Q: What does r2SCAN meta-GGA give for YPd2Sn (#194)?
A: The Fermi-level density of states is 0.45 per eV per atom.

Task: estimate the r2SCAN meta-GGA result for MgIrPt2 (Cmmm).
Answer: Fermi-level density of states 0.67 per eV per atom

Q: What does r2SCAN meta-GGA give for Ta3Nb2Al (Cmmm)?
A: The Fermi-level density of states is 0.83 per eV per atom.

Q: What does r2SCAN meta-GGA give for LaNi2GeP (P4/nmm)?
A: The Fermi-level density of states is 0.48 per eV per atom.

Task: estimate the r2SCAN meta-GGA result for ScMg2Pt (Cmcm).
Answer: Fermi-level density of states 0.50 per eV per atom

Q: What does r2SCAN meta-GGA give for Hf4Ru5Ga (#123)?
A: The Fermi-level density of states is 0.19 per eV per atom.

Q: What does r²SCAN+rVV10 give for Sr3Sb5 (P-1)?
A: The Fermi-level density of states is 0.34 per eV per atom.

Task: estimate the r²SCAN+rVV10 result for La6P3Se2S (#12).
Answer: Fermi-level density of states 0.40 per eV per atom